Calculated properties

magnesium mercury zinc selenide (MgHg2ZnSe4) in R3m, ε_[0001] = +1.6%, uniaxial by HISS+SOC => theoretical band gap 1.14 eV
intermetallic PtCd5 in P-6m2 by HISS => theoretical band gap 0.00 eV
MgSe (magnesium selenide) in R3m by HSE06 => theoretical band gap 3.63 eV [lab value: MgSe (zincblende, F-43m): band gap 4.0 eV]
PbTe (lead monotelluride) in P6_3/mmc by r2SCAN => theoretical band gap 0.39 eV [lab value: PbTe (Fm-3m): band gap 0.32 eV (direct)]